trigonal Au3 Sc1 Zn2 in P-3m1; DFT (r2SCAN); mean Bader basin volume (Sc) 10.3 Å³; mean Bader basin volume (Au) 22.1 Å³; mean Bader basin volume (Zn) 12.4 Å³
Rb2PuZrSe4 in P2/m; r²SCAN+rVV10; mean Bader basin volume (Rb) 27.7 Å³; mean Bader basin volume (Pu) 21.9 Å³; mean Bader basin volume (Zr) 15.1 Å³; mean Bader basin volume (Se) 35.4 Å³
hexagonal Al3 Ca1 in P6$_3$/mmc; DFT (r2SCAN); mean Bader basin volume (Ca) 14.7 Å³; mean Bader basin volume (Al) 22.2 Å³
tetragonal Cs2 F5 Ni1 O1 Tl1 in I4mm; r²SCAN+U; mean Bader basin volume (Cs) 30.4 Å³; mean Bader basin volume (Tl) 16.1 Å³; mean Bader basin volume (Ni) 9.8 Å³; mean Bader basin volume (O) 14.5 Å³; mean Bader basin volume (F) 14.2 Å³
tetragonal As3 Ca2 Ni4 Pd1 in P-4m2; DFT (r2SCAN); mean Bader basin volume (Ca) 12.8 Å³; mean Bader basin volume (Ni) 13.8 Å³; mean Bader basin volume (Pd) 18.6 Å³; mean Bader basin volume (As) 20.4 Å³
tetragonal Ag1 Au5 Ge1 in P4/mmm; DFT (r2SCAN); mean Bader basin volume (Ag) 15.6 Å³; mean Bader basin volume (Au) 19.8 Å³; mean Bader basin volume (Ge) 13.1 Å³
orthorhombic Nb5 Rh1 Ta6 in Immm; DFT (r2SCAN); mean Bader basin volume (Ta) 17.7 Å³; mean Bader basin volume (Nb) 16.8 Å³; mean Bader basin volume (Rh) 20.5 Å³
La4SbP2Se in P2/m; r²SCAN+rVV10; mean Bader basin volume (La) 23.1 Å³; mean Bader basin volume (Sb) 41.5 Å³; mean Bader basin volume (P) 33.4 Å³; mean Bader basin volume (Se) 34.9 Å³
orthorhombic Mg1 Se4 Y2 in Pnma; r²SCAN+rVV10; mean Bader basin volume (Y) 15.3 Å³; mean Bader basin volume (Mg) 6.8 Å³; mean Bader basin volume (Se) 39.3 Å³
Ti4GeAs7 in Pm; DFT (r2SCAN); mean Bader basin volume (Ti) 10.1 Å³; mean Bader basin volume (Ge) 17.0 Å³; mean Bader basin volume (As) 20.5 Å³
rhombohedral Al3 Co1 Y2 in R-3m; DFT (r2SCAN); mean Bader basin volume (Y) 16.4 Å³; mean Bader basin volume (Co) 21.2 Å³; mean Bader basin volume (Al) 20.0 Å³
tetragonal Ge4 La2 Ni3 Sc1 in P-4m2; DFT (r2SCAN); mean Bader basin volume (La) 21.3 Å³; mean Bader basin volume (Sc) 11.6 Å³; mean Bader basin volume (Ni) 16.1 Å³; mean Bader basin volume (Ge) 20.9 Å³
Ca2Pd4AgSb3 in P-4m2; DFT (r2SCAN); mean Bader basin volume (Ca) 15.0 Å³; mean Bader basin volume (Pd) 22.5 Å³; mean Bader basin volume (Ag) 20.4 Å³; mean Bader basin volume (Sb) 26.0 Å³
tetragonal Al2 Fe1 Mg1 Rh4 in P4/mmm; DFT (r2SCAN); mean Bader basin volume (Mg) 4.7 Å³; mean Bader basin volume (Fe) 10.0 Å³; mean Bader basin volume (Rh) 20.4 Å³; mean Bader basin volume (Al) 5.8 Å³
TiTaFeRu in F-43m; DFT (r2SCAN); mean Bader basin volume (Ti) 9.4 Å³; mean Bader basin volume (Ta) 14.5 Å³; mean Bader basin volume (Fe) 14.3 Å³; mean Bader basin volume (Ru) 20.0 Å³
tetragonal Fe1 Ir2 Ta1 in P4/mmm; DFT (r2SCAN); mean Bader basin volume (Ta) 11.7 Å³; mean Bader basin volume (Fe) 10.4 Å³; mean Bader basin volume (Ir) 17.8 Å³
RaSn(BO3)2 in R-3; DFT (r2SCAN); mean Bader basin volume (Ra) 28.0 Å³; mean Bader basin volume (Sn) 9.6 Å³; mean Bader basin volume (B) 1.7 Å³; mean Bader basin volume (O) 15.5 Å³
AgZn6Ga5 in Pmmm; DFT (r2SCAN); mean Bader basin volume (Ag) 17.8 Å³; mean Bader basin volume (Zn) 15.6 Å³; mean Bader basin volume (Ga) 17.7 Å³
TaNb6Ru in I4/mmm; DFT (r2SCAN); mean Bader basin volume (Ta) 17.6 Å³; mean Bader basin volume (Nb) 16.7 Å³; mean Bader basin volume (Ru) 20.6 Å³
Bi3Sb in R3m; r²SCAN+rVV10; mean Bader basin volume (Bi) 34.4 Å³; mean Bader basin volume (Sb) 34.2 Å³
FeRuSi2 in Pmma; DFT (r2SCAN); mean Bader basin volume (Fe) 10.9 Å³; mean Bader basin volume (Ru) 15.0 Å³; mean Bader basin volume (Si) 9.7 Å³
triclinic Cl4 Hg2 Tl1 in P1; r²SCAN+rVV10; mean Bader basin volume (Tl) 30.0 Å³; mean Bader basin volume (Hg) 23.9 Å³; mean Bader basin volume (Cl) 29.6 Å³
monoclinic Ag8 Sn1 Zn2 in C2/m; DFT (r2SCAN); mean Bader basin volume (Ag) 18.8 Å³; mean Bader basin volume (Zn) 13.5 Å³; mean Bader basin volume (Sn) 21.2 Å³
tetragonal Ge3 Mg4 Si1 Sr2 in P-4m2; DFT (r2SCAN); mean Bader basin volume (Sr) 20.8 Å³; mean Bader basin volume (Mg) 7.2 Å³; mean Bader basin volume (Ge) 42.5 Å³; mean Bader basin volume (Si) 34.5 Å³
AcScNpO6 in P-31c; r²SCAN+U; mean Bader basin volume (Sc) 8.5 Å³; mean Bader basin volume (Ac) 23.1 Å³; mean Bader basin volume (Np) 14.1 Å³; mean Bader basin volume (O) 16.0 Å³
TaVPdAu in P4mm; DFT (r2SCAN); mean Bader basin volume (Ta) 15.8 Å³; mean Bader basin volume (V) 11.4 Å³; mean Bader basin volume (Pd) 17.1 Å³; mean Bader basin volume (Au) 20.0 Å³
monoclinic Pd3 Sb1 Zn1 in P2$_1$/m; DFT (r2SCAN); mean Bader basin volume (Pd) 16.8 Å³; mean Bader basin volume (Zn) 11.6 Å³; mean Bader basin volume (Sb) 17.9 Å³
tetragonal Br1 Cl1 Tl2 in P4/mmm; r²SCAN+rVV10; mean Bader basin volume (Tl) 32.6 Å³; mean Bader basin volume (Br) 37.4 Å³; mean Bader basin volume (Cl) 34.1 Å³
orthorhombic Ag3 Ba2 Mg1 in Fmmm; DFT (r2SCAN); mean Bader basin volume (Ba) 30.9 Å³; mean Bader basin volume (Mg) 17.4 Å³; mean Bader basin volume (Ag) 36.3 Å³
ScZrAu2 in Pm; DFT (r2SCAN); mean Bader basin volume (Sc) 11.1 Å³; mean Bader basin volume (Zr) 14.7 Å³; mean Bader basin volume (Au) 27.5 Å³
orthorhombic Ni1 Sc2 Y1 in Immm; DFT (r2SCAN); mean Bader basin volume (Y) 19.6 Å³; mean Bader basin volume (Sc) 17.2 Å³; mean Bader basin volume (Ni) 30.2 Å³
Ba2Au3In6 in P-62m; DFT (r2SCAN); mean Bader basin volume (Ba) 27.6 Å³; mean Bader basin volume (Au) 30.4 Å³; mean Bader basin volume (In) 25.7 Å³